Simulation summary

## InGaZnO<sub>4</sub> (amorphous, quench rate = 270 K/ps), O atom (bonded to 1 Ga and 3 Zn at 1.84 to 2.17 Å), defect-free, melt-quenched sample 7
DFT-r2SCAN results
remark: such values missed their lab check; a learned potential made the glass
¹⁷O QCC (C_Q): -3.60 MHz
EFG asymmetry parameter η: 0.06